Simulation summary

Formula; Space group; Theory; Bulk modulus [GPa]
CsLaIr4Ge2Si2; #123; PBEsol; 69
NaMg2GaTe4; #7; r2SCAN+rVV10; 33